[PBEsol+D3(BJ)] Sb2Ga2O4SeS (space group I4mm) (remark: doubtful: the cell and its end members may not have kept one structure): enthalpy of mixing ΔH_mix from the P4mm end members SbGaO₂S and SbGaO₂Se = 4.884 meV per atom